Q: What does RPBE on rescaled r2SCAN geometries give for cleavage through a sheet of Sn on Cu sites in the (110) plane of Cu in Fm-3m (2.77 Sn per nm² or 1 per 4 primitive cells of the plane, neutral cell, cut between atomic planes 1.26 Å apart) (remark: not checked against measurements)?
A: The change in the rigid work of separation per Sn atom (from the pure crystal's) is -1.08 eV, the peak traction (in rigid separation, estimated at r2SCAN's peak opening) is 14.5 GPa and the relative change in the peak traction (from the pure crystal's, estimated at r2SCAN's peak opening) is -17.0 %.

Q: What does LAK on r2SCAN geometries give for an O atom (bonded to 1 In, 1 Ga and 1 Zn; 3.52 Å from the defect) at an O vacancy (charge +2; the missing O was bonded to 1 In, 1 Ga and 1 Zn; nearest metals In at 2.2 Å, Zn at 2.7 Å, Ga at 2.8 Å, Zn at 3.0 Å and Zn at 3.2 Å) in amorphous InGaZnO4 of low density (5.24 g/cm³) (remark: such values missed their lab check; a learned potential made the glass)?
A: The quadrupole coupling C_Q of ¹⁷O is -4.16 MHz.

Task: estimate the DFT (r2SCAN) result for w-GaN with 33.3% Sc on the cation sublattice, ordered as complete columns parallel to c (monodomain state, Ga<sub>32</sub>Sc<sub>16</sub>N<sub>48</sub> cell at its equilibrium lattice parameters) (remark: not checked against measurements).
Answer: elastic constant C11 287 GPa, elastic constant C12 137 GPa, elastic constant C13 119 GPa, elastic constant C33 253 GPa and elastic constant C44 78 GPa

Q: What does DFT (LDA) give for antipolar o-ZrO<sub>2</sub> (Pbca) containing 6.25% Al and 3.12% Ge on a cation basis plus compensating V_O on 1.56% of the O sublattice (stress-free, Zr<sub>29</sub>Al<sub>2</sub>GeO<sub>63</sub> SQS supercell, one configuration) (remark: not checked against measurements)?
A: The shortest edge of the pseudocubic cell is 4.969 Å, the middle edge of the pseudocubic cell is 4.996 Å and the longest edge of the pseudocubic cell is 5.171 Å.

Task: estimate the RPBE on r2SCAN geometries result for a single interstitial Sb atom in a-Ti<sub>42</sub>C<sub>17</sub>N<sub>41</sub> (inserted into the largest voids, then relaxed, average over sites) (remark: not checked against measurements; a learned potential made the glass).
Answer: solution energy (against bulk Sb) 1.83 eV

Task: estimate the DFT (r2SCAN) result for wurtzite ZnO doped with 50% Mg on the cation sites ((0001)-oriented film at -3% epitaxial strain, biaxial, one Zn<sub>24</sub>Mg<sub>24</sub>O<sub>48</sub> special quasirandom structure, uniform switching through the hexagonal layered (h-BN-type) phase) (remark: not checked against measurements).
Answer: switching barrier 364.2 meV per formula unit and energy of the reversed state relative to the start, with the dopants left in place -0.1 meV per formula unit

Q: What does ωB97X-D3(BJ) give for gaseous PdI⁺ (triplet, cation of: palladium monoiodide) (remark: a ground state's spin is unsure)?
A: The Hirshfeld charge on the Pd atom is 0.70 e, the Hirshfeld charge on the I atom is 0.30 e, the Hirshfeld spin population on the Pd atom is 0.97 and the Hirshfeld spin population on the I atom is 1.03.

Task: estimate the r2SCAN+rVV10 result for polar orthorhombic (Pca21) HfO<sub>2</sub> with Ti on 6.25% of the cation sites ((111) layer strained biaxially by -3%, random alloy modelled by a single Hf<sub>30</sub>Ti<sub>2</sub>O<sub>64</sub> SQS, no domain walls, long axis as 1 and polarization direction as 3, fluorite taken as the nonpolar reference) (remark: not checked against measurements).
Answer: piezoelectric constant e33 -2.05 C/m², piezoelectric constant e31 -1.23 C/m², piezoelectric constant e32 -1.77 C/m², piezoelectric constant e15 -0.16 C/m² and piezoelectric constant e24 0.79 C/m²

Q: What does optB88-vdW//r2SCAN+rVV10 give for Mo(CO)6 adsorbed on a full inhibitor layer of butanoic acid (bound by nPrCOOH + NH2* → C4H7O2* + NH3; 4.3 per nm²) on amorphous Si<sub>3</sub>N<sub>4</sub> with 4.3×10¹⁴ cm⁻² NH<sub>2</sub> and 4.3×10¹⁴ cm⁻² NH (1.16 nm² surface unit cell) (remark: not checked against measurements; one patch of a glass that a learned potential made; the slab has a lower form)?
A: The molecular adsorption energy (negative if bound) is -0.67 eV.

Task: estimate the DFT-PBEsol result for the band of the rock of SiH3 bonded to Si (the lower in wavenumber of 2 such; one mode per cell) at the reacting site after the step Si2H6(g) → Si2H5* + H* (at the two atoms of one dimer (bare Si and bare C)) on clean 2×1-reconstructed Si(001) surface (2.4 nm² supercell) (remark: the product may have lower forms).
Answer: harmonic wavenumber 455 cm-1

Q: What does transition-state theory on rev-vdW-DF2//r2SCAN+rVV10 give for the reaction AlH3(NMe3) → AlH2(NMe3)* + H* (AlH3(NMe3) = trihydrido(trimethylamine)aluminium) at a full inhibitor layer of aniline (bound by aniline → C6H6N* + ½ H2; 1.9 per nm²), less one molecule per cell, on clean Ru(0001) surface (surface cell area 1.57 nm², p = 10 Pa) (remark: not checked against measurements; with estimated vibrations)?
A: The Arrhenius activation energy of the reaction from the adsorbed state (250 °C) is 0.15 eV, the log10 of the rate constant of the reaction from the adsorbed state in s⁻¹ (250 °C) is 11.7 and the log10 of the reaction probability per collision (250 °C) is 0.0.

Task: estimate the harmonic transition-state theory on RPBE//rev-vdW-DF2 result for AlI<sub>3</sub>(ads) → AlI<sub>2</sub>(ads) + I(ads) on Al<sub>3</sub>Sc(111) with mixed Al/Sc termination.
Answer: log10 of the forward rate constant in s⁻¹ (200 °C) 10.9, log10 of the forward rate constant in s⁻¹ (300 °C) 11.1, log10 of the forward rate constant in s⁻¹ (400 °C) 11.3, log10 of the backward rate constant in s⁻¹ (300 °C, per site at unit coverages) 10.4 and log10 of the reaction probability per collision from the gas (300 °C) 0.0

Q: What does transition-state theory on PBEsol give for an isolated Co adatom at the B-type step (triangular microfacet) on Rh(111) (remark: the same calculation in r2SCAN+rVV10 missed its lab check on barriers)?
A: The rate per path of descending the step by a hop (25 °C) is 100 s⁻¹, the rate per path of descending the step by a hop (100 °C) is 13000 s⁻¹, the rate per path of descending the step by a hop (250 °C) is 3e+06 s⁻¹ and the rate per path of descending the step by a hop (400 °C) is 6.3e+07 s⁻¹.

Task: estimate the RPBE ΔSCF on r2SCAN+rVV10 geometries result for a C atom (in C11H13Hf; bonded to H, 2 C and Hf; one of 9 alike) of reacted HfCp2Me2 (split into C11H13Hf (on Mo) and CH3 (on Mo)) on clean Mo(110) surface (adsorbed at a surface density of 0.89 × 10¹⁴ per cm²) (remark: its lab check passed, but had no case like this; other products may be lower).
Answer: core-level C 1s binding energy (from the Fermi level, calibrated to one measured line) 284.72 eV

Task: estimate the HSE06 on r2SCAN geometries result for the coherent twin boundary with (111) as the twin plane in cubic BN (boron nitride) in F-43m, cubic (ortho-twin, ε<sub>∥</sub> = −2% (biaxial), boundary spacing 36 Å) (remark: not checked against measurements).
Answer: calculated band gap without the fault 5.782 eV

Q: What does r2SCAN-D4/SMD//B3LYP-D4 give for the aqueous cleavage of the Si-H bond of Si(GeH3)(SiH3)(OH)-H (a cluster model of SiGe) by F⁻ (3 further explicit waters, etchant at 1 mol/L, an alternative to the lowest path found, associative path) (remark: this method missed its lab check)?
A: The Gibbs energy barrier at 25 °C (largest rise from the reactants or any minimum reached first) is 64.6 kJ/mol.

Task: estimate the DFT (r2SCAN) result for an In atom (bonded to 6 O; 3.35 Å from the defect) at interstitial H (charge +1; as a hydroxyl; nearest metals Zn at 2.4 Å, In at 2.6 Å, Ga at 2.6 Å, In at 2.8 Å and In at 3.1 Å) in amorphous multicomponent oxide with In, Ga and Zn cations in a mole ratio of 5:1:3 (remark: such values missed their lab check, which had only other elements; a learned potential made the glass).
Answer: quadrupole coupling C_Q of ¹¹⁵In -179 MHz and field-gradient asymmetry η 0.86

Q: What does B3LYP-D4/C-PCM give for the second intermediate in the aqueous cleavage of the Si-N bond of Si(SiH3)(NH2)2-NHSiH3 (a cluster model of silicon-rich nitride) by HF with H3O⁺ (3 further explicit waters, etchant at 1 mol/L, its parts already together, associative path; at this point: adduct)?
A: The Si-N distance (bond to the leaving group) is 1.816 Å.

Q: What does scalar-relativistic ωB97M-V give for the isolated neutral Mg–Se diatomic system (lowest electronic state found, relative to the separated-atom limit) (remark: not checked against measurements)?
A: The interaction energy (0.5 Å apart) is 831.6 eV, the interaction energy (0.6 Å apart) is 486.1 eV, the interaction energy (0.7 Å apart) is 283.2 eV, the interaction energy (0.8 Å apart) is 168.8 eV, the interaction energy (0.9 Å apart) is 105.0 eV and the interaction energy (1 Å apart) is 68.20 eV.

Q: What does HSE06 on r2SCAN geometries give for an O atom (bonded to 2 In and 1 Ga at 1.81 to 2.19 Å) in amorphous multicomponent oxide with In, Ga and Zn cations in a mole ratio of 2:1:1 (pristine, quenched model 7) (remark: such values missed their lab check; a learned potential made the glass)?
A: The quadrupole coupling C_Q of ¹⁷O is 4.94 MHz.

Q: What does HISS give for an O vacancy (VO) in hexagonal lanthanum oxide (6-fold La-coordinated O site, mean distance 2.73 Å, total magnetic moment 1 μB for q = +1 and 0 μB for q = 0) (remark: such values missed their lab check)?
A: The vertical emission energy if radiative (electron capture at charge +1) is 0.52 eV and the vertical photoionization energy (electron release from charge 0) is 1.88 eV.

Q: What does ωB97M-V without VV10//ωB97X-D3(BJ) give for gaseous Ti(MeCp)Cl3 (name: trichloro(methylcyclopentadienyl)titanium) (remark: not checked against measurements)?
A: The mean static electronic polarizability is 21.1 Å³.

Q: What does a collision-limit estimate on PBE0-D3(BJ) give for the gas-phase reaction [Y(NEt2)3]2 → 2 Y(NEt2)3 (remark: not checked against measurements)?
A: The log10 of an upper bound on the high-pressure rate constant in s⁻¹ (200 °C) is -3.4, the log10 of an upper bound on the high-pressure rate constant in s⁻¹ (300 °C) is 0.8 and the log10 of an upper bound on the high-pressure rate constant in s⁻¹ (400 °C) is 3.6.

Task: estimate the hybrid DFT (HSE06) result for Al on Si's site in Si2N2O in Cmc21 (net spin 2 μB at charge +1 and 1 μB at charge 0) (remark: the carrier changes its orbital on the way; from an extrapolated curve; such barriers missed their lab check, and real ones can be far lower).
Answer: classical capture barrier from the configuration-coordinate curves (hole capture at charge 0) 0.19 eV and Marcus capture barrier (hole capture at charge 0) 0.19 eV

Q: What does transition-state theory on ωB97M-V//PBE0-D3(BJ) give for the gas-phase reaction CuEt → CuH + C2H4 (remark: not checked against measurements)?
A: The log10 of the high-pressure rate constant in s⁻¹ (200 °C) is -6.3, the log10 of the high-pressure rate constant in s⁻¹ (300 °C) is -2.9 and the log10 of the high-pressure rate constant in s⁻¹ (400 °C) is -0.5.

Task: estimate the PBE0-D3(BJ)//ωB97X-D3(BJ) result for the gas-phase dissociative ionization e⁻ + Ir(acac)(chd) → Ir(chd)⁺ + acac + 2 e⁻ (acac: acetylacetonato, chd: 1,3-cyclohexadiene) (remark: not checked against measurements).
Answer: thermochemical threshold energy at 0 K 11.16 eV

Task: estimate the r2SCAN on r2SCAN+rVV10 geometries result for a C atom (bonded to O and Mo; one of 6 alike) of intact adsorbed Mo(CO)6 on hydroxylated monoclinic ZrO<sub>2</sub>(-111) surface (4.5 bridging OH/nm²) (adsorbed at a surface density of 0.75 × 10¹⁴ per cm²).
Answer: Bader charge of C (ground state) 0.93 e and range of the initial-state C 1s shifts over the like atoms (highest less lowest) 0.17 eV

Task: estimate the ωB97X-D3(BJ) result for the vapor-phase conversion of SiH<sub>3</sub>N(CH<sub>3</sub>)<sub>2</sub> and SiH<sub>2</sub>I<sub>2</sub> into SiH<sub>3</sub>I and SiH<sub>2</sub>IN(CH<sub>3</sub>)<sub>2</sub> by exchange of ligands.
Answer: reaction entropy at 298 K and 1 bar -10.6 J/(mol K) and zero-point contribution to the reaction enthalpy 1.0 kJ/mol

Task: estimate the ωB97M-V/SMD//B3LYP-D4 result for the first transition structure for H<sub>3</sub>O⁺-assisted scission of the Ge-O bond of GeF<sub>3</sub>-OGe(OH)<sub>3</sub>, a molecular model of GeO<sub>2</sub>, by HF in water (3 further explicit waters, etchant at 1 mol/L, its parts already together, associative path; at this point: Ge-O forms).
Answer: Ge-O Wiberg bond order (bond to the leaving group) 0.86, intrinsic atomic orbital charge on the central Ge 2.00 e and intrinsic atomic orbital charge on the leaving O -0.91 e

Q: What does harmonic transition-state theory on RPBE//rev-vdW-DF2 give for the reaction CH2* → CH* + H* on Al-terminated Al3Ti(110)?
A: The log10 of the forward rate constant in s⁻¹ (200 °C) is 6.6, the log10 of the forward rate constant in s⁻¹ (300 °C) is 7.7, the log10 of the forward rate constant in s⁻¹ (400 °C) is 8.5 and the log10 of the backward rate constant in s⁻¹ (300 °C, per site at unit coverages) is 11.0.

Task: estimate the rev-vdW-DF2 result for adsorbed SiI<sub>4</sub> on Si-terminated NiSi<sub>2</sub>(111) (remark: this method missed its lab check; an adsorbate has partly split).
Answer: adsorption energy (negative if bound) -0.94 eV and formation energy (against HI(g), SiH4(g) and H2(g)) -3.60 eV

Q: What does DFT-PBEsol give for wurtzite AlN ((0001) film at -1% biaxial strain, uniform polarization reversal through the layered hexagonal structure) (remark: the same calculation in r2SCAN+rVV10 missed its lab check; real films switch at far lower fields)?
A: The intrinsic coercive field from the path's steepest slope (forward) is 41.0 MV/cm and the intrinsic coercive field from the path's steepest slope (backward) is 41.3 MV/cm.